Computed values

Compound & Symmetry & Case & Functional & Density of states N(E) averaged over approximately EF ± 0.2 eV [states/eV per atom] \\
\hline
CaMgPd & #62 & (100) facet, film thickness 14.5 Å & PBEsol & 0.409 \\